Computed values

Compound & System & Theory & Ground-state Bader charge of N [e] & Defect-induced change in the Bader charge on nitrogen [e] \\
\hline
beta-silicon nitride & oxygen–silicon complex ($\mathrm{O_{N}}$–$\mathrm{Si_{N}}$), charge -2, on the N site with 3 Si at 1.73 to 1.74 Å, atom: N with 3 Si at 1.68 to 1.90 Å, 2.4 Å from the defect & r2SCAN meta-GGA & -2.28 & 0.03 \\